DFT results

trigonal Hf₃Pt₂ (space group No. 164) | PET-MAD-S 1.6 (machine-learned potential) (remark: without LO-TO splitting) | highest phonon wavenumber at q = 0 (without LO–TO splitting): 146 cm-1
tetragonal Ti₅MoCo₄ (space group No. 123), ε_biax = +1.5% in the (110) plane, all other strains zero | r²SCAN | DOS near EF (about ±0.2 eV): 1.019 states/eV per atom | strain energy: 7.600 meV/atom | average in-plane normal stress (+ tensile, − compressive): 5.776 GPa
tetragonal ZrAl₂Mn₃ (space group No. 123) | LDA (VWN) (remark: doubtful: the result may owe much to the strain of another method's geometry) | largest on-site spin moment: 2.579 μB
TiHfWC3 (space group Imm2) | HSE | formation energy from the elements: -0.67 eV atom⁻¹
tetragonal Cs₂MoOI₅ (space group No. 107) | LDA (remark: not the ground state) | net magnetization: 0.11 μB/atom
monoclinic ordered TiTa₀.₅Nb₀.₅C₂ (space group No. 10) | GGA-PBEsol | incompressibility: 298 GPa
rhombohedral KNbO3 (space group R3m) | GGA-PBEsol | total (electronic + ionic) dielectric constant: 44.4; vs experiment: KNbO3 (Amm2): static permittivity = 1000 (component associated with r42)
trigonal Cd₂LaS₃ (space group No. 164) | HSE | DOS near EF (about ±0.2 eV): 0.345 states/eV per atom | GH: 24.83 GPa | Young's modulus (Voigt–Reuss–Hill average): 64.96 GPa | elastic stiffness constant C11: 79.92 GPa | elastic stiffness constant C12: 37.32 GPa | elastic stiffness constant C13: 42.22 GPa
triclinic CsB₃S₅ (space group No. 1) | AFQMC | crystal binding energy relative to isolated atoms: 4.544 eV atom⁻¹
tetragonal ordered Mg₀.₇₅Zn₀.₂₅O (space group No. 129) | r²SCAN | unit-cell parameter a: 2.984 Å | c-axis lattice parameter: 16.86 Å | D_calc: 4.476 g cm⁻³ | mean nearest-neighbor separation: 2.098 Å | shortest O–neighbor distance in the first coordination shell: 2.084 Å | distance from O to its farthest first-shell neighbor: 2.138 Å
hexagonal SrAg₂Al₃ (space group No. 191) | PET-OMAD-S (machine-learned potential) (remark: without LO-TO splitting) | highest phonon wavenumber at q = 0 (without LO–TO splitting): 346 cm-1
Sc4HfTiIn6 (space group I4/mmm) | GGA-PBEsol | ΘD (elastic): 312.1 K
tetragonal YLuPSbO₈ (space group No. 119) | HISS | computed minimum direct band gap: 5.816 eV
orthorhombic LaNi₄Ge (space group No. 65) | GGA-PBEsol | volume: 14.3 Å³/atom
cubic ordered Sr₀.₇₅Ca₀.₂₅Se (space group No. 221) | PET-OMAD-S (machine-learned potential) | polycrystalline transverse sound velocity: 2.528 km s⁻¹ | ΘD (elastic): 273.0 K
cubic ZrPdNiSn (space group No. 216) | PBEsol+DMFT | max. long-lived d moment (PM state): 0.076 μB | maximum equal-time d-shell moment: 0.970 μB | ratio of the quasiparticle effective mass to the band mass: 1.173
monoclinic Ta₂Nb₇ (space group No. 12) | r²SCAN | volume: 18.0 Å³/atom
rhombohedral ZnHfO₃ (space group No. 148) | r²SCAN | minimum optical phonon frequency ω_min at the Γ point (imaginary modes negative): 109.9 cm-1 | average high-frequency dielectric constant: 4.328 | mean long-wavelength refractive index: 2.080 | ne − no: -0.121
triclinic ordered Mg₀.₇₅Zn₀.₂₅SiAs₂ (space group No. 1) | mTASK | directionally averaged hole effective mass (harmonic mean): 0.373 m0
tetragonal ZrAgGa₂ (space group No. 123) | BEEF-vdW | formation energy from the elements: -0.37 eV atom⁻¹
orthorhombic TiTaNbMo₃ (space group No. 35) | PBEsol+DMFT | max. long-lived d moment (PM state): 0.199 μB | maximum equal-time d-shell moment: 1.762 μB | ratio of the quasiparticle effective mass to the band mass: 1.117
BeCd3Se4 (space group P-43m) | GGA-PBEsol | formation energy from the elements: -0.59 eV atom⁻¹
Ca2Mg3Ga (space group R-3m) | HSE03 | DOS near EF (about ±0.4 eV): 0.528 states/eV per atom
cubic ScNiCuZn (space group No. 216) | HSE | DOS near EF (about ±0.2 eV): 0.461 states/eV per atom | average band velocity magnitude at EF: 6.707 10⁵ m/s